Computed values

Task: estimate the hybrid DFT (HSE06) result for a Si vacancy close to the SiO2/4H-SiC interface, SiO2 covering both polar faces of the 4H-SiC (3.2 Å into the 4H-SiC from interface 1, the Si face, (0001), of 4H-SiC against SiO2, at a site bonded to 4 C) (remark: one site in one model; the defect moves or rebonds away from this site; this method missed its lab check).
Answer: vertical charge transition level (charge +2 to +1) above the valence-band maximum of 4H-SiC 1.56 eV, structural relaxation energy after vertical charging, q = +2 to q = +1 0.41 eV, vertical charge transition level (charge +1 to +2) above the valence-band maximum of 4H-SiC 0.73 eV, structural relaxation energy after vertical charging, q = +1 to q = +2 0.42 eV and configuration coordinate displacement ΔQ for the +2/+1 transition 0.8 amu^½ Å